DFT results

PBE0-D3(BJ)//ωB97X-D3(BJ) run on capture of a free electron by vapor-phase C3F3 with dissociation to CF2⁻ + C2F, parent molecule: trifluoropropargyl radical (remark: not checked against measurements) finished: thermochemical onset at 0 K = 4.13 eV
B2GP-PLYP-D3(BJ)//ωB97X-D3(BJ) run on gas-phase ion-pair formation e⁻ + GeCl(NMe2)2 → GeCl(NMe2)⁺ + NMe2⁻ + e⁻ (remark: not checked against measurements) finished: thermochemical onset at 0 K = 8.90 eV
ωB97M-V//ωB97X-D3(BJ) run on gas-phase electron-impact dissociative ionization e + TaHF3 → TaHF2⁺ + F + 2e (remark: not checked against measurements) finished: thermochemical onset at 0 K = 14.14 eV
PBE0-D3(BJ)//ωB97X-D3(BJ) run on loss of neutral C2H4 on electron ionization of gas-phase Mo(C2H4) to leave Mo⁺ and 2 free electrons (remark: not checked against measurements) finished: thermochemical onset at 0 K = 8.08 eV
CCSD(T)//ωB97X-D3(BJ) run on gas-phase dissociative ionization e⁻ + Hdmae → CH2NMe2 + CH2OH⁺ + 2 e⁻, parent molecule: 2-dimethylaminoethanol finished: thermochemical onset at 0 K = 10.92 eV
PBE0-D3(BJ)//ωB97X-D3(BJ) run on gas-phase negative ion formation via e⁻ + MoF5(NCO) → MoF4(NCO) + F⁻ (remark: not checked against measurements) finished: thermochemical onset at 0 K = 0.29 eV
ωB97M-V//ωB97X-D3(BJ) run on gas-phase dissociative ionization e⁻ + MeOCH2CH2OMe → CH3OCH2CH2OCH2 + H⁺ + 2 e⁻, parent molecule: 1,2-dimethoxyethane finished: thermochemical onset at 0 K = 17.51 eV
B2GP-PLYP-D3(BJ)//ωB97X-D3(BJ) run on the gas-phase ion-pair formation e⁻ + AlH2(SH) → AlH2⁺ + SH⁻ + e⁻ (remark: not checked against measurements) finished: thermochemical onset at 0 K = 8.95 eV
PBE0-D3(BJ)//ωB97X-D3(BJ) run on gas-phase dissociative electron attachment e⁻ + SnHMe2 → SnHMe + CH3⁻ (remark: not checked against measurements) finished: thermochemical onset at 0 K = 1.82 eV
r²SCAN-D4//ωB97X-D3(BJ) run on gas-phase negative ion formation via e⁻ + GeHBr2 → GeHBr + Br⁻ (remark: not checked against measurements) finished: thermochemical onset at 0 K = -1.05 eV
PBE0-D3(BJ)//ωB97X-D3(BJ) run on capture of a free electron by vapor-phase GaH(OH) with dissociation to GaH⁻ + OH (remark: not checked against measurements) finished: thermochemical onset at 0 K = 2.71 eV
PBE0-D3(BJ)//ωB97X-D3(BJ) run on gas-phase electron-impact dissociative ionization e + SiFCl2 → SiCl2⁺ + F + 2e (remark: not checked against measurements) finished: thermochemical onset at 0 K = 14.09 eV
B2GP-PLYP-D3(BJ)//ωB97X-D3(BJ) run on gas-phase electron-impact dissociative ionization e + OsOF → OsO⁺ + F + 2e (remark: not checked against measurements; a ground state's spin is unsure) finished: thermochemical onset at 0 K = 14.34 eV
r²SCAN-D4//ωB97X-D3(BJ) run on gas-phase dissociative ionization e⁻ + HfH(vinyl)3 → HfH(vinyl)2⁺ + C2H3 + 2 e⁻ (remark: not checked against measurements) finished: thermochemical onset at 0 K = 9.75 eV
CCSD(T)//ωB97X-D3(BJ) run on gas-phase DEA reaction ZrHF3 + e⁻ → ZrF3⁻ + H (remark: not checked against measurements) finished: thermochemical onset at 0 K = 2.03 eV
CCSD(T)//ωB97X-D3(BJ) run on gas-phase dissociative ionization e⁻ + AlCl(NMe2) → AlCl⁺ + NMe2 + 2 e⁻ (remark: not checked against measurements) finished: thermochemical onset at 0 K = 11.18 eV